Within r2SCAN+rVV10, monoclinic Hf0.5Zr0.5O2, space group P21/c, with Te substituted on 6.25% of the cation sublattice (zero stress, one Hf15Zr15Te2O64 special quasirandom structure (SQS)) is found to have a monoclinic angle of 99.2 degrees and a volume per cation site of 35.09 Å³.

Within r2SCAN+rVV10, monoclinic (P21/c) ZrO2 with La on 12.5% of the cation sites and Ta on 12.5% of the cation sites (stress-free, one quasi-random Zr24La4Ta4O64 cell) is found to have a monoclinic angle of 98.2 degrees and a volume per cation site of 35.78 Å³.

monoclinic (P21/c) ZrO2 with Lu on 3.12% of the cation sites and Ta on 3.12% of the cation sites (stress-free, one quasi-random Zr30LuTaO64 cell) was studied in r2SCAN+rVV10, where its monoclinic angle equals 99.1 degrees and its volume per cation site equals 34.99 Å³.